DFT results

Compound  Symmetry  Theory  Result  measured
TlLi2KF6  R3, rhombohedral  DFT-r2SCAN  electrons per atom (filled shells, F 2p) 5.7; band centre from the valence band top (filled shells, F 2p) -1.14 eV  -
ZrGaH  Pnma  DFT-r2SCAN  unscreened plasma energy of free electrons 2.95 eV; least unscreened plasma energy over polarisations 2.52 eV; lowest plasmon 16.63 eV; sunlight absorbed by an opaque piece 45 %; daylight through a 10 nm film 23 %; width of hyperbolic range 0.00 eV  -
C6H16Cu2N2O12  P-1, triclinic  r2SCAN+rVV10  nearest neighbours (H–O) 0.98 Å; nearest neighbours (H–C) 1.10 Å; nearest neighbours (C–O) 1.24 Å; nearest neighbours (N–C) 1.29 Å; nearest neighbours (N–Cu) 1.90 Å  -
CsTe3Se  P-1, triclinic  r2SCAN+rVV10  nearest neighbours (Te–Se) 2.61 Å; nearest neighbours (Te–Te) 2.78 Å; nearest neighbours (Cs–Se) 3.62 Å  -
Ti8SrBa7O24  I4mm, tetragonal  GW (G0W0@r2SCAN)  computed band gap 3.5 eV  -
PdZnAgF6  C2/c, monoclinic  DFT-HSE06  sizes of the largest moments within atomic spheres (Pd) 0.63 μB; sizes of the largest moments within atomic spheres (F) 0.11 μB  -
Al9Co2Sr  P6/mmm, hexagonal  DFT-r2SCAN  mean Bader charge (Sr) 1.37 e; mean Bader charge (Co) -5.25 e; mean Bader charge (Al) 1.02 e  -
AlNiFe2  Immm, orthorhombic  DFT-r2SCAN  volume 12 Å³ per atom  -
HgSbAs  P3m1, trigonal  r2SCAN+rVV10  bulk modulus 34 GPa  -
ZnNiCaGe2  I-4m2, tetragonal  DFT-r2SCAN  states at the Fermi level 0.40 per eV per atom  -
Sc4Co3Pt  Pmmm  DFT-r2SCAN  elastic constant (C11) 203 GPa; elastic constant (C12) 73.1 GPa; elastic constant (C13) 69.2 GPa; elastic constant (C22) 200 GPa; elastic constant (C23) 67.9 GPa; elastic constant (C33) 195 GPa  -
La2Sb  P4/nmm  r2SCAN+rVV10  computed band gap with spin-orbit coupling 0.00 eV  La2Sb (I4/mmm): band gap = 0 eV (a metal, no gap)
AuIrY2  P4/mmm, tetragonal  DFT-r2SCAN  resistivity times mean free path along worst axis 11.1 ×10⁻¹⁶ Ω m²  -
C10H15N5O2  P-1, triclinic  r2SCAN+rVV10 shifted to the HSE06 gap  onset of direct absorption at 1 per μm 4.06 eV; computed onset above band gap 0.10 eV; onset of direct absorption at 10 per μm 4.27 eV; direct absorption at 589 nm 0.00 per μm; efficiency of an ideal solar cell 0.5 μm thick by direct absorption 0.0 %  -
VB2F8  C2/c, monoclinic  r2SCAN+U shifted to the HSE06 gap  refractive index at long wavelengths 1.33; electronic permittivity 1.76; refractive index at 589 nm 1.33; birefringence at long wavelengths 0.001; birefringence at 589 nm 0.001; Abbe number 120  -
InSc5  Amm2, orthorhombic  DFT-r2SCAN  net moment 0.0 μB per atom  -
C17H12FNO3  P21  r2SCAN+rVV10  volume 9 Å³ per atom  -
K2Fe(SeO4)2·2H2O  P-1, triclinic  r2SCAN+U  electrons per atom (filled shells, K 3p) 6.0; band centre from the valence band top (filled shells, K 3p) -12.50 eV; electrons per atom (filled shells, Fe 3d) 6.2; band centre from the valence band top (filled shells, Fe 3d) -3.12 eV; electrons per atom (filled shells, H 1s) 0.3; band centre from the valence band top (filled shells, H 1s) -8.59 eV  -
Pb(PF6)Br  P1  r2SCAN shifted to the HSE06 gap+SOC  refractive index at long wavelengths 1.77; electronic permittivity 3.12; refractive index at 589 nm 1.83; birefringence at long wavelengths 0.287; birefringence at 589 nm 0.364; Abbe number 15  -
Sn2In3Mg  Cmmm, orthorhombic  DFT-r2SCAN  interband ε2 (3 eV) 6.3; interband ε2 (5 eV) 1.3  -
MnTa4Se8  F-43m  DFT-HSE06  computed band gap 0.8 eV  -
tin ditelluride  I-42d, tetragonal  r2SCAN shifted to the HSE06 gap+SOC  refractive index at long wavelengths 3.24; electronic permittivity 10.5; refractive index at 589 nm 3.52; birefringence at long wavelengths 0.022; birefringence at 589 nm 0.632; onset of direct absorption at 1 per μm 1.35 eV  -
C33H24N4  P1, triclinic  r2SCAN+rVV10  nearest neighbours (C–H) 1.08 Å; nearest neighbours (C–N) 1.28 Å; nearest neighbours (C–C) 1.36 Å  -
TaZnO3  P-1, triclinic  DFT-r2SCAN  elastic constant (C11) 267 GPa; elastic constant (C12) 105 GPa; elastic constant (C13) 129 GPa; elastic constant (C22) 284 GPa; elastic constant (C23) 102 GPa; elastic constant (C33) 258 GPa  -